Calculations on intermetallic Sc2Au3In (space group P-3m1) with r2SCAN meta-GGA yield a mean atomic volume of 19.3 Å³ per atom.